{"formula": "NaCdVO4", "sg": "Cmcm", "case": "(100) surface, ending in O over NaCdVO2, from the bulk band edges", "xc": "HSE06", "ionization potential [eV]": 7.56}